First-principles data

crystal  space group  method  result
LaPS  Imm2  DFT-PBE  mean atomic volume 23 Å³ per atom
LiTcIr2  P-6m2  DFT (r2SCAN)  formation energy per atom -0.2 eV atom⁻¹